compound, symmetry, case, experimental value, method, remark, result
Ti4Nb3Al9, P4/mmm, -3% biaxial strain in the (001) plane, -, revTPSS, -, electronic density of states near the Fermi level (within about 0.4 eV) 0.621 states/eV per atom; ⟨σ∥⟩ (tension positive) -7.352 GPa
CoAl (cobalt aluminide), P-3m1, -, -, GGA-PBE, -, electronic density of states near the Fermi level (within about 0.4 eV) 0.816 states/eV per atom; largest on-site spin moment 1.199 μ_B
NbTa2C3, P-6m2, -, -, GGA-PBEsol, -, electronic density of states near the Fermi level (within about 0.4 eV) 0.428 states/eV per atom
Ni3PdTi4Si4, Pm, -, -, GGA-PBEsol, -, electronic density of states near the Fermi level (within about 0.4 eV) 0.513 states/eV per atom
ordered TiSi0.625Ge0.375, C2/m, -3% biaxial strain in the (100) plane, -, GGA-PBE, "doubtful: the average over energy may be far from the value at the Fermi level itself, and can even change the other way", electronic density of states near the Fermi level (within about 0.4 eV) 0.550 states/eV per atom
AlB5As6, P-62m, -, -, GFN1-xTB (tight binding), -, electronic density of states near the Fermi level (within about 0.4 eV) 0.095 states/eV per atom
GeBi2Ga2Te7, P3m1, -, -, DFT-LDA, "doubtful: the average over energy may be far from the value at the Fermi level itself, and can even change the other way", electronic density of states near the Fermi level (within about 0.4 eV) 0.356 states/eV per atom
ordered ZrSe1.5Te0.5, P-3m1, -, -, PBE+D3(BJ), -, electronic density of states near the Fermi level (within about 0.4 eV) 0.233 states/eV per atom
ZrTi3Si8, C222, -, -, DFT-LDA, -, electronic density of states near the Fermi level (within about 0.4 eV) 0.355 states/eV per atom
Rh6MgP4, P-6m2, -1% biaxial strain in the (0001) plane, -, DFT-LDA, -, electronic density of states near the Fermi level (within about 0.4 eV) 0.447 states/eV per atom
CoPtPdMn, Pmmm, -0.8% uniaxial strain along [010], -, DFT-LDA, -, electronic density of states near the Fermi level (within about 0.4 eV) 1.227 states/eV per atom; largest on-site spin moment 3.347 μ_B
Fe4NaSb12, Im-3, +4.5% biaxial strain in the (001) plane, "unstrained Fe4NaSb12 (filled skutterudite, Im-3): ordered moment = 0.6 μB (powder, for Fe, 2 K, neutron diffraction)", r²SCAN, -, electronic density of states near the Fermi level (within about 0.4 eV) 0.505 states/eV per atom; spin polarisation in the vicinity of the Fermi level -38.38 %; largest on-site spin moment 1.445 μ_B
Si (silicon), Pm-3m, started as Pm-3m, -, optB88-vdW, -, electronic density of states near the Fermi level (within about 0.4 eV) 0.462 states/eV per atom
FeMo2, P-3m1, P-3m1 order with 67% unlike pairs, -, GGA-PBEsol, -, electronic density of states near the Fermi level (within about 0.4 eV) 0.953 states/eV per atom; spin polarisation in the vicinity of the Fermi level 23.71 %; largest on-site spin moment 1.912 μ_B
GeSi6C7, R3m, at 3 GPa, -, rev-vdW-DF2, -, electronic density of states near the Fermi level (within about 0.4 eV) 0.207 states/eV per atom
W2NbTaS4Se4, P-6m2, -0.8% biaxial strain in the (0001) plane, -, WC, -, electronic density of states near the Fermi level (within about 0.4 eV) 0.391 states/eV per atom
TiMn2, P63/mmc, -, -, WC, -, electronic density of states near the Fermi level (within about 0.4 eV) 1.282 states/eV per atom
Pt2GeSi, Pm, at 2 GPa, -, GGA-PBE, -, electronic density of states near the Fermi level (within about 0.4 eV) 0.254 states/eV per atom
GaAl5N3As3, P3m1, -, -, r²SCAN, -, electronic density of states near the Fermi level (within about 0.4 eV) 0.059 states/eV per atom; modulus of rigidity (Hill average) 53.27 GPa; Hill Young's modulus EH 137.3 GPa; elastic modulus C11 172.8 GPa; elastic modulus C12 71.25 GPa; elastic modulus C13 70.56 GPa
MoZrSi4, P2, "+1.6% biaxial strain in the (010) plane, other dimensions held", -, r²SCAN, -, electronic density of states near the Fermi level (within about 0.4 eV) 0.264 states/eV per atom; elastic strain energy 8.945 meV atom⁻¹; ⟨σ∥⟩ (tension positive) 5.840 GPa
Ni5CoIr2Si8, Pm, +1% uniaxial strain along [010], -, DFT-LDA, -, electronic density of states near the Fermi level (within about 0.4 eV) 0.324 states/eV per atom
PbTiCSn, P3m1, at 4 GPa, -, GGA-PBEsol, -, electronic density of states near the Fermi level (within about 0.4 eV) 0.571 states/eV per atom
Pt2VSi3, Pmc21, -, -, GGA-PBEsol, -, electronic density of states near the Fermi level (within about 0.4 eV) 0.332 states/eV per atom
ScCo6Ge6, P6/mmm, -, -, GGA-PBE, doubtful, electronic density of states near the Fermi level (within about 0.4 eV) 0.733 states/eV per atom
NbTi4Zr2N7, R-3m, +1% biaxial strain in the (0001) plane, -, WC, -, electronic density of states near the Fermi level (within about 0.4 eV) 0.410 states/eV per atom
W2TiMoSe8, Pmm2, at 1 GPa, -, PBE+D3(BJ), -, electronic density of states near the Fermi level (within about 0.4 eV) 0.318 states/eV per atom
WMo2VTe8, Pm, -0.5% biaxial strain in the (001) plane, -, PBE+D3(BJ), -, electronic density of states near the Fermi level (within about 0.4 eV) 0.361 states/eV per atom; elastic strain energy 0.604 meV atom⁻¹; ⟨σ∥⟩ (tension positive) -0.826 GPa
MgP2W2O10, P1, -, -, GGA-PBE, -, electronic density of states near the Fermi level (within about 0.4 eV) 0.533 states/eV per atom
Ni5PtFeMn, Immm, -, -, GGA-PBE, -, electronic density of states near the Fermi level (within about 0.4 eV) 0.821 states/eV per atom; spin polarisation in the vicinity of the Fermi level -27.32 %; largest on-site spin moment 3.436 μ_B; energy per atom referenced to the Amm2 atomic arrangement 0.266 meV atom⁻¹
Fe4MnTa, P-6m2, on the lattice of VMnFe4, -, GGA-PBEsol, "doubtful: the average over energy may be far from the value at the Fermi level itself, and can even change the other way", electronic density of states near the Fermi level (within about 0.4 eV) 1.326 states/eV per atom
Ga6SbPSe4, C2/m, on the lattice of Ga6SbPTe4, -, GGA-PBEsol, -, electronic density of states near the Fermi level (within about 0.4 eV) 0.342 states/eV per atom
pyrite-type platinum diantimonide, -, +1% biaxial strain in the (001) plane, -, GGA-PBE, -, electronic density of states near the Fermi level (within about 0.4 eV) 0.220 states/eV per atom; elastic strain energy 3.443 meV atom⁻¹; ⟨σ∥⟩ (tension positive) 2.249 GPa